DFT results

formula; case; functional; remark; stable charge state q for EF anywhere in the In0.5Ga0.5As band gap [e]
S on As's site near the interface of Al2O3 on As-terminated In0.5Ga0.5As(001); 4.0 Å into the In0.5Ga0.5As from interface 1, the upper As-terminated (001) face of In0.5Ga0.5As against Al2O3; HSE06; "one site in one model; shallow levels aren't counted"; 1